Calculated properties

With r²SCAN+rVV10, we obtain for the reaction N-H* + Ru(EtCp)2 → N-Ru(EtCp)* + EtCpH (Ru(EtCp)2 = bis(ethylcyclopentadienyl)ruthenium) at a full inhibitor layer of hexafluoroacetylacetone (enol) (bound by Hhfac + NH2* → C5HO2F6* + NH3; 1.7 per nm²), less one molecule per cell, on a-Si₃N₄ with 4.3 NH₂/nm² and 4.3 NH/nm² (supercell area of 1.16 nm²) (remark: not checked against measurements; its edge-sharing tetrahedra may be unusually reactive; one patch of a glass that a learned potential made; the slab has a lower form) an apparent barrier (transition state vs. separated reactants) of 1.43 eV, a reaction barrier from the adsorbed state of 2.66 eV, a transition-state destabilization by the inhibitor (positive if raised), inhibited minus uninhibited surface at their respective best sites of -0.18 eV, a ΔE, separated reactants → adsorbed products of 0.53 eV and a reaction energy between isolated reactants and isolated products of 1.89 eV.